First-principles data

We ran PBEsol (partly with r²SCAN force constants) + T-matrix and Boltzmann transport on vanadium substituting for C in β-CSi (charge +3, V relaxed off the site, like an interstitial beside a vacancy, no free-carrier scattering) (remark: the same calculation in r2SCAN missed its lab check on dopants that give free carriers; the defect's scattering is probably a little low; may not be converged in the phonon mesh) and found that its phononic thermal conductivity at 300 K with 1 × 10¹⁷ defects per cubic centimeter is 479 W/(m K), its lattice thermal conductivity at 300 K for a defect concentration of 1 × 10¹⁸ cm⁻³ is 453 W/(m K), its k$_{L}$ (300 K, defect conc. 1e19 cm⁻³) is 331 W/(m K) and its κ$_{latt}$(300 K) at a defect concentration of 1×10²⁰ cm⁻³ is 152 W/(m K).